Calculated properties

| compound | symmetry | functional | remark | result |
|---|---|---|---|---|
| hexagonal Zr4GaPN2 | #187 | DFT (r2SCAN) | - | shortest Zr–N bond length 2.28 Å; shortest Zr–P bond length 2.63 Å; shortest Zr–Ga bond length 2.93 Å |
| rhombohedral NiSn(BO3)2 | #148 | hybrid DFT (HSE06) | - | calculated minimum direct band gap 5.34 eV; calculated E_g^SOC 5.08 eV |
| orthorhombic BaIn3Sn intermetallic | #44 | DFT (r2SCAN) | - | free-carrier plasma energy without interband screening 4.46 eV; lowest bare plasma energy over all polarisations 1.76 eV; lowest plasmon frequency 10.61 eV; plasmonic FOM (−Re ε/Im ε) at 633 nm 0.02; solar absorptance of an opaque sample 38 %; light transmittance τ_v of a 10 nm layer 17 % |
| hexagonal GdPdZn intermetallic | #189 | DFT (r2SCAN) | - | plasma frequency 2.79 eV; Fermi velocity v_F (rms) 3.03 ×10⁵ m/s; electrical resistivity times electron MFP 21.0 ×10⁻¹⁶ Ω m²; lowest plasma frequency ω_p 2.42 eV; plasma frequency along the direction where it is highest 3.40 eV; electrical resistivity times electron mean free path (ρ·λ) for transport along the best axis 15.3 ×10⁻¹⁶ Ω m² |
| Zr3Pd2Al7 | R-3m | DFT (r2SCAN) | - | ΔE_f -0.7 eV/atom |
| rhombohedral YRh4CuSn2 intermetallic | #166 | DFT (r2SCAN) | - | absorption cross section per particle volume (C_abs/V) for a small sphere immersed in water, 400 to 700 nm 13 μm²/μm³; absorption cross section per particle volume (C_abs/V) for a small sphere immersed in water, 700 to 1350 nm 6.1 μm²/μm³ |
| hexagonal yttrium monotelluride (YTe) | #187 | r2SCAN+rVV10 | - | real part of the relative permittivity at 633 nm 7.8; imaginary part of the dielectric constant at a wavelength of 633 nm 7.8 |
| rhombohedral manganese iron niobium oxide Mn2FeNbO6 | #146 | r2SCAN+U | - | net spin moment 0.0 μB/atom |
| monoclinic strontium gallium nitride Sr3Ga2N4 | #15 | DFT (r2SCAN) | - | number of 4s electrons per gallium atom in filled states 0.8; band center ε_4s − E_VBM of occupied Ga states -7.01 eV; number of 4p electrons per gallium atom in filled states 1.1; band center ε_4p − E_VBM of occupied Ga states -2.97 eV; number of 2p electrons per nitrogen atom in filled states 4.5; band center ε_2p − E_VBM of occupied N states -1.69 eV |
| tetragonal Pd9Au2Bi intermetallic | #123 | DFT (r2SCAN) | - | number of 6p electrons per bismuth atom in filled states 2.9; occupied Bi 6p band centre relative to E_F -4.60 eV |
| LaTbNBr3 | C2/m | r2SCAN+rVV10 shifted to the HSE06 gap | - | index of refraction at 589 nm along a principal axis tilted 18° from a 2.11; index of refraction along b at a wavelength of 589 nm 2.13; refractive index at 47° from [001] at a wavelength of 589 nm 2.18 |
| orthorhombic Sr2SnGeSe5 | #36 | r2SCAN+rVV10 | metallic, and in good metals electrons carry most of the heat | bulk/shear modulus ratio 1.97; speed of sound (longitudinal) 3.62 km/s; v_t 1.99 km/s; mean acoustic wave velocity 2.22 km/s; Debye temperature θ_D 220 K; κ_min 0.47 W/m·K |